| crystal | space group | method | remark | enthalpy of mixing ΔH_mix from the Immm end members Ca₂Pd₂Zn and Ca₂Ag₂Zn [meV/atom] |
|---|---|---|---|---|
| Ca4AgPd3Zn2 | C2 | r²SCAN+SOC | doubtful: it includes the strain energy of another functional's geometry | 2.737 |